Calculated properties

Compound; Symmetry; Functional; Remark; Mn4N–Fe4N mixing energy (Pm-3m endmembers as reference) [meV atom⁻¹]
MnFe7N2 (manganese iron nitride); I4/mmm, no. 139; r²SCAN; doubtful: the cell and its end members may not have kept one structure; -13.75